Within PBEsol, the δ-titanium mononitride(001) surface (t_film = 8.4 Å) is found to have a work function of 2.83 eV. As measured, TiN (Fm-3m) has a work function of 4.7 eV. The (100) face of In2O3 (indium sesquioxide) (C2/m) (t_film = 12.9 Å) was studied in LDA, where its electron affinity equals 6.03 eV. As measured, In2O3 (Ia-3) has an electron affinity of 4.5 eV.